RPBE//r2SCAN+rVV10 run on Ge(111), with one H on each top Ge atom, etch step (*Ge)Si(OH)3 + HF(g) → *GeH + SiF(OH)3(g) (HF breaking the last Si-Ge back bond), 1.25 nm² cell (remark: r2SCAN+rVV10 missed its lab check on barriers) finished: energy barrier from the adsorbed reactants to the transition state = 1.60 eV, transition-state energy minus the sum of the isolated reactant energies = 1.35 eV, reverse barrier height measured from the adsorbed product state = 2.49 eV